Computed values

Compound  System  Functional  Remark  ⁷¹Ga quadrupolar coupling constant C_Q [MHz]
amorphous InGaZnO4 quenched at 3 K/ps  Ga atom (bonded to 4 O; 3.05 Å from the defect) at an O vacancy holding two H (charge 0; as two H on metals; the missing O was bonded to 1 In, 1 Ga and 1 Zn; nearest metals Zn at 2.1 Å, In at 2.1 Å, Zn at 2.7 Å, Ga at 3.0 Å and Ga at 3.1 Å)  LAK on r2SCAN geometries  such values missed their lab check; a learned potential made the glass  12.4